r2SCAN gives AgTiO(AsO4) in C2/c, No. 15 a field gradient Vzz (Ag) of 6.82 ×10²¹ V/m², a field gradient's asymmetry (Ag) of 0.29, a field gradient Vzz (Ti) of -11.3 ×10²¹ V/m², a field gradient's asymmetry (Ti) of 0.20, a quadrupole coupling size (Ti) of 67.2 MHz and a highest NQR line (Ti) of 14.3 MHz.

r2SCAN gives Sr2Pd6BAs in R-3m a field gradient Vzz (Sr) of 0.07 ×10²¹ V/m², a field gradient's asymmetry (Sr) of 0.00, a quadrupole coupling size (Sr) of 0.537 MHz, a highest NQR line (Sr) of 0.089 MHz, a field gradient Vzz (B) of 0.15 ×10²¹ V/m² and a field gradient's asymmetry (B) of 0.00.

r2SCAN+rVV10 predicts that C14H16N2S in P-1 has a field gradient Vzz (S) of 17.3 ×10²¹ V/m², a field gradient's asymmetry (S) of 0.85, a quadrupole coupling size (S) of 29.0 MHz and a highest NQR line (S) of 16.2 MHz.

r2SCAN gives Pd7CuAs2 in I4/mmm, No. 139 a field gradient Vzz (Cu) of 0.59 ×10²¹ V/m², a field gradient's asymmetry (Cu) of 0.00, a quadrupole coupling size (Cu) of 3.15 MHz, a highest NQR line (Cu) of 1.57 MHz, a field gradient Vzz (As) of -1.52 ×10²¹ V/m² and a field gradient's asymmetry (As) of 0.00.

r2SCAN gives TiFeNi6 in P4/mmm, No. 123 a field gradient Vzz (Ti) of -1.11 ×10²¹ V/m², a field gradient's asymmetry (Ti) of 0.00, a quadrupole coupling size (Ti) of 6.61 MHz, a highest NQR line (Ti) of 1.42 MHz, a field gradient Vzz (Fe) of 0.95 ×10²¹ V/m² and a field gradient's asymmetry (Fe) of 0.00.

r2SCAN gives CaCuAuGa2 in I-4m2, No. 119 a field gradient Vzz (Ca) of -0.22 ×10²¹ V/m², a field gradient's asymmetry (Ca) of 0.00, a quadrupole coupling size (Ca) of 0.213 MHz, a highest NQR line (Ca) of 0.046 MHz, a field gradient Vzz (Cu) of 0.38 ×10²¹ V/m² and a field gradient's asymmetry (Cu) of 0.00.

r2SCAN+rVV10 gives MgZrSe3 in P21/m, No. 11 a field gradient Vzz (Mg) of -0.142 ×10²¹ V/m², a field gradient's asymmetry (Mg) of 0.39, a quadrupole coupling size (Mg) of 0.686 MHz, a highest NQR line (Mg) of 0.200 MHz, a field gradient Vzz (Zr) of -2.40 ×10²¹ V/m² and a field gradient's asymmetry (Zr) of 0.53.

r2SCAN+rVV10 predicts that Sc3CF3 in R-3, No. 148 has a field gradient Vzz (F) of -1.48 ×10²¹ V/m² and a field gradient's asymmetry (F) of 0.12.